C15 LaRh₂ by r2SCAN -> average energy of a set of vacancies 1.47 eV
CoNi₆Ge (space group Fm-3m) by r2SCAN -> magnetization M 0.63 μ_B/atom
BiPaO₄ (space group I4₁/amd) by r2SCAN -> E_form -2.84 eV per atom
Ag2PdCl4 (space group P4/ncc) by r2SCAN -> bulk modulus B 28 GPa
Cd₃Sn (space group Pm-3m) by r2SCAN -> bulk modulus B 53 GPa
BaIrO2 (space group Cmcm) by r2SCAN -> V/N 17.3 Å³/atom
InSnF₅ (space group P2/c) by r2SCAN -> magnetization M 0.00 μ_B/atom
ThZr₂O₆ (space group C2/m) by HSE06 (remark: without LO-TO splitting) -> highest optical phonon frequency at Γ 729 cm⁻¹
Cs10Ge4Te3 (space group P-42m) by r2SCAN+rVV10 -> magnetization M 0.00 μ_B/atom
AsN (space group P63mc) by r2SCAN+rVV10 -> magnetization M 0.00 μ_B/atom
CsZr₈W₆₀Bi₈ (space group P4/mmm) by r2SCAN+rVV10 -> ⟨γ⟩_Wulff 0.55 J m-2, percentage of total facet area from the dominant form in the equilibrium morphology 87 %, equilibrium morphology flatness 11.93, elongation of the equilibrium morphology 1, sphericity of the Wulff shape 0.40
W₈MoCd (space group C2/m) by r2SCAN -> density ρ 17.15 g/cm3, cohesive energy 6.99 eV per atom, electronic density of states at the Fermi level N(EF) 0.388 per eV per atom
Ta₃SiC (space group Cmcm) by r2SCAN -> density ρ 13.67 g/cm3, E_compound − E_competing phases 12 meV atom⁻¹, cohesive energy 7.91 eV per atom, electronic density of states at the Fermi level N(EF) 0.40 per eV per atom
ordered Ba₀.₅Sr₀.₅As (space group P-62m) by r2SCAN -> density ρ 4.62 g/cm3, E_compound − E_competing phases 0 meV atom⁻¹, cohesive energy 3.69 eV per atom
tetragonal scheelite LuNbO₄ by r2SCAN -> magnetization M 0.00 μ_B/atom
Cs₃NaW₂S₈ (space group P-3m1) by r2SCAN -> magnetization M 0.00 μ_B/atom
WSi₂N₄ (space group R3m) by r2SCAN -> high-frequency dielectric constant ε∞ (r2SCAN) 6.50
La₂SnS₅ (space group Pbam) by r2SCAN+rVV10 -> V/N 22.5 Å³/atom
LiZnIn₇Te₈ (space group R3m) by r2SCAN+rVV10 -> magnetization M 0.00 μ_B/atom
alpha-CdSO₄ by r2SCAN+rVV10 -> theoretical E_gap 4.03 eV
InVF₃ (space group Pm-3m) by r2SCAN+rVV10 -> minimum splitting between the top two valence bands near the VBM 0.00 eV, effective hole mass mh* along the direction of smallest mass 31.68 m_e, hole effective mass in the heaviest direction 31.68 m_e, magnitude of the exchange splitting of the valence band edge 0.00 eV, energy separation to the next band at the valence band maximum 0.00 eV
InGa7O12 (space group P-1) by HSE06 -> V/N 10.9 Å³/atom
NaNb₆O₅(BO₃)₂ (space group P-3m1) by r2SCAN -> density ρ 5.29 g/cm3, E_compound − E_competing phases 171 meV atom⁻¹, cohesive energy 6.50 eV per atom, electronic density of states at the Fermi level N(EF) 0.33 per eV per atom
TaWN (space group P4/nmm) by r2SCAN+rVV10 -> bulk modulus B 347 GPa
Ni2Th7O12 (space group P-3m1) by r2SCANh -> density ρ 10.10 g/cm3, E_compound − E_competing phases 40 meV atom⁻¹
CaCO₃·H₂O (space group Cmcm) by the RPA on parting layers (on PBEsol's orbitals, with r2SCAN+rVV10's spacing and relaxation) -> RPA interlayer binding energy 60.8 meV Å⁻²
Ni5SnBi (space group Cmcm) by r2SCAN -> theoretical E_gap 0.00 eV
FeZr₆Br₁₂(0001) slab (space group R-3) by r2SCAN+rVV10 -> work function φ 3.59 eV
HgZr(BO₃)₂ (space group R-3) by r2SCAN -> density ρ 5.99 g/cm3, E_compound − E_competing phases 32 meV atom⁻¹, cohesive energy 6.03 eV per atom
NaBaGeTaO₆ (space group F-43m) by HSE06 -> theoretical E_gap 5.30 eV
PdBi₂ (space group I4/mmm) by r2SCAN -> density ρ 11.50 g/cm3, cohesive energy 3.04 eV per atom, electronic density of states at the Fermi level N(EF) 0.43 per eV per atom [measured: density = 11.87 g/cm³ (β, X-ray density)]
Mn₃ScN₄ (space group I4/mmm) by r2SCAN -> bulk modulus B 200 GPa